Calculated properties

Q: What does r2SCAN give for SrAg in Cmcm?
A: The interband contribution to ε2 at 0.5 eV is 24, the interband contribution to ε2 at 0.75 eV is 46, the interband contribution to ε2 at 1 eV is 23, the interband contribution to ε2 at 1.25 eV is 17, the interband contribution to ε2 at 1.5 eV is 12 and the interband contribution to ε2 at 2 eV is 9.3.